Simulation summary

r²SCAN ΔSCF on r²SCAN+rVV10 geometries run on hydroxylated monoclinic HfO2(-111), with 2.3 terminal OH and 2.3 bridging OH per nm², surface Hf atom (bonded to 6 O, and to F of the adsorbate; 1.6 Å below the adsorbate-free surface's top heavy atom) beside reacted CF2 (split into CHF (with H from the slab, on O) and F (on Hf)), coverage 0.76 per nm² (remark: its lab check passed, but had no case like this; its calibration, in a metal, may not carry over; other products may be lower; less sure for a transition metal in a compound) finished: Hf 4f7/2 BE (vs. E_vac of the adsorbate-free surface, one-point calibration to experiment) = 21.54 eV
PBEsol ΔSCF on r²SCAN+rVV10 geometries run on amorphous SiO2 surface with OH at an areal density of 4.1 nm⁻², Hf atom (in HfI2; bonded to 2 I, and to 2 O of the surface) of the adsorbed product of the step O-H* + O-HfI3* → (O)2HfI2* + HI (earlier: HfI4 binds at O-H and loses I as HI), surface coverage 0.69 nm⁻² (remark: its lab check passed, but had no case like this; one small patch, and a learned potential made the glass; the surface is metastable, as it has a lower form; its calibration, in a metal, may not carry over; the product may have lower forms; less sure for a transition metal in a compound) finished: Hf 4f7/2 BE (vs. E_vac of the adsorbate-free surface, one-point calibration to experiment) = 22.53 eV
PBEsol ΔSCF on r²SCAN+rVV10 geometries run on pristine (0001) facet of β-phase Si3N4, Hf atom (bonded to 4 Cl, and to 3 N of the surface) of intact adsorbed HfCl4, surface coverage 0.67 nm⁻² (remark: its lab check passed, but had no case like this; the surface is metastable, as it has a lower form; partly dissociated, with a bond stretched by over 18%; its calibration, in a metal, may not carry over; less sure, as electrons probably drifted into a level that the hole pulls down; less sure for a transition metal in a compound) finished: Hf 4f7/2 BE (vs. E_vac of the adsorbate-free surface, one-point calibration to experiment) = 22.14 eV
PBEsol ΔSCF on r²SCAN+rVV10 geometries run on GaAs(110), with one OH on each top Ga and one H on each top As, Hf atom (in Cl3Hf; bonded to 3 Cl, and to 2 O of the surface) of the adsorbed product of the step O-H* + HfCl4 → O-HfCl3* + HCl, coverage 0.74 per nm² (remark: its lab check passed, but had no case like this; the surface is metastable, as it has a lower form; its calibration, in a metal, may not carry over; the product may have lower forms; less sure for a transition metal in a compound) finished: Hf 4f7/2 BE (vs. E_vac of the adsorbate-free surface, one-point calibration to experiment) = 20.96 eV
PBEsol ΔSCF on r²SCAN+rVV10 geometries run on gaseous tetramethoxohafnium (Hf(OMe)4), Hf atom (bonded to 4 O), in the isolated-molecule limit (remark: its lab check passed, but lacked some of these elements; its calibration, in a metal, may not carry over; less sure for a transition metal in a compound) finished: Hf 4f7/2 core ionization energy (vacuum-level reference, calibrated using one measured peak) = 21.20 eV
PBEsol ΔSCF on r²SCAN+rVV10 geometries run on bare non-crystalline Al2O3, Hf atom (in Cl3Hf; bonded to 3 Cl, and to 2 O of the surface) of reacted HfCl4 (split into Cl3Hf (on Al and O) and Cl (on Al)), surface coverage 0.90 nm⁻² (remark: its lab check passed, but had no case like this; one small patch, and a learned potential made the glass; its calibration, in a metal, may not carry over; other products may be lower; less sure for a transition metal in a compound) finished: Hf 4f7/2 BE (vs. E_vac of the adsorbate-free surface, one-point calibration to experiment) = 23.09 eV
RPBE ΔSCF on r²SCAN+rVV10 geometries run on clean (0001) surface of ruthenium, Hf atom (bonded to 4 N, and to 2 Ru of the surface) of intact adsorbed Hf(NEtMe)4, surface coverage 0.63 nm⁻² (remark: its lab check passed, but had no case like this; its calibration, in a metal, may not carry over; less sure for a transition metal in a compound) finished: Fermi-referenced Hf 4f7/2 XPS binding energy calibrated to a single measured peak = 15.10 eV
HSE06 ΔSCF on r²SCAN+rVV10 geometries run on Si(100)-(2×1):F with F–Si–Si–F dimers, Hf atom (bonded to 4 Cl, and to F of the surface) of intact adsorbed HfCl4, surface coverage 0.85 nm⁻² (remark: its lab check passed, but had no case like this; its calibration, in a metal, may not carry over; at best metastable, as a reacted form is lower; less sure, as electrons probably drifted into a level that the hole pulls down; less sure for a transition metal in a compound) finished: Hf 4f7/2 BE (vs. E_vac of the adsorbate-free surface, one-point calibration to experiment) = 23.38 eV